DFT results

According to DFT (PBE), a hexagonal close-packed technetium(0001) slab (4.4 Å thick film) has a work function φ of 4.64 eV. In experiments on Tc (P63/mmc), the work function is 4.58 eV (polycrystal).

According to DFT (LDA), CrPSe4 in C2/m (remark: doubtful: it includes the strain energy of another functional's geometry) has a formation energy of -0.20 eV atom⁻¹.

At the PBE0@PBE level, a neutral Al antisite on the Ga site (Al_Ga) (site 2 of 2) in AlBGa2N4 in Pm (cell size N_atoms = 32) shows a computed largest gap near E_F of 4.585 eV and a computed highest occupied to lowest unoccupied eigenvalue gap of 4.585 eV.

According to DFT (PBEsol), Ag2CuRh in Cmmm has a formation energy of 0.20 eV atom⁻¹.

According to DFT (LDA), Ni5Ti in F-43m has a lattice constant a of 6.409 Å.

According to DFT (PBEsol), N3Nb2Ta4 in C2/m (remark: doubtful: it includes the strain energy of another functional's geometry) has a formation energy of -1.06 eV atom⁻¹.

At the DFT (PBEsol) level, a neutral Al-site vacancy (V_Al) in CoAl (cobalt aluminide) in R-3m (cell size N_atoms = 32) shows a density of states within about 0.4 eV of the Fermi energy of 0.912 states/eV per atom, a spin polarization near the Fermi level of -32.30 % and a maximum site-projected spin moment of 0.956 μ_B.

According to optB88-vdW, a ferroelectric orthorhombic zirconium dioxide(100) slab (5.3 Å thick film) (remark: doubtful: it includes the strain energy of another functional's geometry) has a γ_surf of 1.47 J/m^2. When ZrO2 (monoclinic, P21/c) is measured, the mean surface energy is 1.9 J/m² (surface enthalpy, derived from calorimetric data).

At the DFT (PBE) level, the (110) surface of B2 NiAl in Pm-3m (10.1 Å film) shows a density of states within about 0.2 eV of the Fermi energy of 0.500 states/eV per atom.

According to PET-OMat-S (machine-learned potential), a rock-salt scandium monoselenide(001) slab in Fm-3m (16.2 Å thick film) has a γ_surf of 0.24 J/m^2.

According to DFT (PBEsol), a neutral Hf antisite on the Ti site (Hf_Ti) (site 2 of 2) in HfO8Ti2Zr in P2 (cell size N_atoms = 24) has an average outward relaxation of the first-neighbor shell around the defect of 0.109 Å and a maximum host-atom displacement of 0.121 Å.

According to PET-OMat-S (machine-learned potential), Bi substituting for Si (site 1 of 3) in Ge3Si3N8 in Pm (1 in 6) has an energy of substitution of 7.14 eV.

At the DFT (PBEsol) level, a neutral Co-on-Al antisite in CoCuAl4 in P4/mmm (24-atom cell) shows a density of states within about 0.4 eV of the Fermi energy of 0.502 states/eV per atom.

According to DFT (r2SCAN), BaFe2Se3 in Pnma (remark: not the ground state) has a net spin moment of 1.15 Bohr magnetons per atom.

At the DFT (r2SCAN) level, a sheet of TaSnS4 shows a work function φ of 5.54 eV.

According to DFT (r2SCAN), K5Sb3Sr2 in I4/mmm has a harmonic mean of the directional hole effective masses of 0.696 m_e.

According to MACE-MPA-0 (machine-learned potential), the (11-20) surface of Ti2PtNiGe2 in R3m (4.1 Å film) has a γ_surf of 1.59 J/m^2.

According to HSE03, the (11-20) surface of SiC in P-6m2 (10.8 Å film) has a conduction band minimum below the vacuum level of 4.29 eV. Experiment gives SiC (4H, P63mc) an electron affinity of 3.1 eV.

At the PET-OMAD-S (machine-learned potential) level, Ag5Zn3 in Amm2 shows an incompressibility of 110 GPa.

According to HSE03, Ge3Si5 in Cm has a computed band gap of 0.47 eV.

According to PET-OMat-S (machine-learned potential), the (101) surface of SrNi2As2 in I4/mmm (11.4 Å film) has a γ_surf of 0.62 J/m^2.

According to DFT (PBEsol), the (010) surface of ZrTiSi4 in Amm2 (7.2 Å film) has a γ_surf of 2.14 J/m^2.

At the DFT (PBE) level, a B4Fe2Mo(001) slab in Immm (12.6 Å thick film) shows a density of states within about 0.2 eV of the Fermi energy of 0.499 states/eV per atom, a spin polarization near the Fermi level of -47.88 % and a maximum site-projected spin moment of 1.735 μ_B.

According to DFT (r2SCAN), a neutral O-site vacancy (V_O) (next to 1 Ge and 2 Si) in GeO8Si2Sn in Cmm2 (vs. pure elements, 24 atoms/cell) (remark: doubtful: it includes the strain energy of another functional's geometry) has a formation energy E_f of 5.04 eV.

According to DFT (LDA), a MoTi(010) slab in Cmme (6.8 Å thick film) has a work function φ of 4.93 eV.

According to DFT (PBE), a neutral Ge-site vacancy (V_Ge) in a sheet of GeSe2 (germanium diselenide) (36-atom cell, Se-rich growth conditions) has a formation energy E_f of 1.65 eV.

According to DFT (PBEsol), the (100) surface of α-ZrSi in Pnma (13.9 Å film) has a work function φ of 2.67 eV.

According to revTPSS, N4Nb3Ta in Cm has a density of states within about 0.4 eV of the Fermi energy of 0.132 states/eV per atom.

At the DFT (LDA) level, a neutral In-site vacancy (V_In) in InN (indium nitride) (36-atom cell, N-rich growth conditions) shows a formation energy E_f of 6.64 eV.

According to DFT (r2SCAN), a neutral Ge-site vacancy (V_Ge) (site 3 of 5) in Ge5N8Si in Cc (vs. pure elements, 28 atoms/cell) (remark: doubtful: it includes the strain energy of another functional's geometry) has a formation energy E_f of 9.05 eV.

According to AM05, WGeSi in I4mm has a density of states within about 0.4 eV of the Fermi energy of 0.186 states/eV per atom.

At the SCAN level, a neutral interstitial He atom (He_i) in Ga4InN5 in I-4 (vs. pure elements, 30 atoms/cell) (remark: doubtful: it includes the strain energy of another functional's geometry) shows a formation energy E_f of 2.15 eV.